Formula & Case & Method & Remark & Result \\
\hline
the reaction N2H4* → NH2NH* + H* on Mo(110) precovered with 10.7 O per nm² & 1.12 nm² cell & RPBE//rev-vdW-DF2 & the layer has a lower arrangement that the search missed; the barrier may be too high, as the path starts above the reactants' lowest state & intrinsic activation energy of the surface step, from the adsorbed reactant 1.19 eV; change in transition-state energy from the clean surface, with both energies relative to the gas 0.46 eV \\
the reaction Ru(C2H5)(CO)2* → Ru(CO)2* + C2H5* on Ru(10-15) & - & RPBE//rev-vdW-DF2 & the top lies below the separated reactants or products & intrinsic activation energy of the surface step, from the adsorbed reactant -0.10 eV \\